First-principles data

Mg0.3125Zn0.6875O/Mg0.375Zn0.625O on GaN(0001); HSE06 + spin-orbit coupling; conduction band offset E_c(second layer) − E_c(first layer): 0.0915 eV; calculated energy gap of the first layer: 3.14 eV; calculated energy gap of the second layer: 3.33 eV
monoclinic Al2O3(100)/monoclinic CaGa4O7(100) junction; r²SCAN+rVV10; separation work: 1.63 J m-2; shortest nearest-neighbour distance across the interface: 1.86 Å; interface dipole potential: -0.681 eV
cubic GaP(110)/rhombohedral Sb2Te3(0001); r²SCAN+rVV10 with HSE06 band edges; valence band offset E_v(film) − E_v(substrate): -0.574 eV; conduction band offset E_c(film) − E_c(substrate): 1.43 eV
CaWO4 (I41/a); G0W0 with spin-orbit coupling; calculated bandgap: 6.53 eV
P-6m2 GaSe(0001) on P61 In2Se3(10-10); r²SCAN+rVV10 with HSE06 band edges; valence band offset E_v(film) − E_v(substrate): 0.786 eV; conduction band offset E_c(film) − E_c(substrate): 0.702 eV
TiN on an InP(110) substrate; DFT-r2SCAN; γ_int: 1.97 J m-2
rhombohedral KErS2(10-14)/β-BeO2H2(011); r²SCAN+rVV10 with HSE06 band edges (remark: 4f levels left out); valence band offset E_v(film) − E_v(substrate): 2.49 eV; conduction band offset E_c(film) − E_c(substrate): -1.91 eV
InTaO4(010)/Ir(111) interface; r²SCAN+rVV10 with HSE06 band edges; E_c − E_F at the interface: 1.99 eV
monolayer WS2 stacked on monolayer ZrS2; HSE06 with r²SCAN's spin-orbit shift; calculated energy gap of the bottom layer: 1.98 eV; calculated energy gap of the top layer: 2.04 eV
hexagonal La(0001) contact on t-HfO2(101); r²SCAN+rVV10 with HSE06 band edges (remark: this method failed a lab check: a barrier's change between two metals on one substrate); E_c − E_F at the interface: 0.749 eV; E_F − E_v at the interface: 5.56 eV
MoSTe on PbI2; HSE06 with r²SCAN's spin-orbit shift; calculated energy gap of the bottom layer: 2.54 eV; calculated energy gap of the top layer: 1.49 eV
Al0.75Ga0.25N/Al0.875Ga0.125N on AlN(10−10); HSE06 + spin-orbit coupling; conduction band offset E_c(second layer) − E_c(first layer): 0.188 eV; calculated energy gap of the first layer: 4.99 eV; calculated energy gap of the second layer: 5.30 eV